Computed values

## Th4C3 [Pm-3m], treated as non-magnetic
r2SCAN meta-GGA results
cell volume per atom: 22 Å^3/atom

## SrNi2Ge [P63/mmc]
r2SCAN meta-GGA results
magnetic moment: 0.0 μ_B/atom

## Ca2RuC6 [R-3m]
HSE06 hybrid DFT results
theoretical band-gap energy: 1.4 eV

## LaSeS [P4bm]
r2SCAN meta-GGA results
E_form: -2.1 eV atom⁻¹

## Ra2SiSb4 [I-42d]
r2SCAN meta-GGA results
bulk modulus K: 33 GPa

## gallium bismuthide [P4/nmm]
r2SCAN+rVV10 results
E_form: 0.1 eV atom⁻¹

## LiFe2Ru6Al3 [Immm], (010) face
r2SCAN meta-GGA results
surface energy γ: 2.3 J/m²

## Fe2VF6 [P42/mnm], temperature: 300, grain: 50
Boltzmann equation in r2SCAN+U results
mean fractional linewidth ⟨Γ/ω⟩ at room temperature from the r2SCAN+U phonon Boltzmann equation: 2.16 %
coherence fraction κ_C/κ_L at room temperature (r2SCAN+U, BTE): 7.50 %